According to r2SCAN+D4, LiICl2 (P63/mmc, No. 194) (remark: doubtful) has an orientationally averaged electronic relative permittivity εr,∞ of 3.664 and a long-wavelength refractive index n∞ averaged over polarisation directions of 1.914.

According to PBEsol, Pt2Si (Fm-3m) has a density of 15.24 g/cc, an average nearest-neighbour interatomic distance of 2.455 angstrom, a lattice parameter a of 5.670 angstrom and an average Pt-site bond length (4 nearest neighbors) of 2.455 angstrom. In the lab, Pt2Si (I4/mmm) shows a density of 16.268 g/cm³ (X-ray).

According to PET-OMAD-S (machine-learned potential), YCaSe2 (P4/mmm, No. 123) (remark: without LO-TO splitting) has a highest-frequency Γ mode without LO–TO splitting of 234 cm⁻¹.

According to PBEsol+D3(BJ), Bi2CaO6 (P-31m, No. 162) has a minimum optical phonon frequency ω_min at the Γ point (imaginary modes negative) of 52.29 cm⁻¹.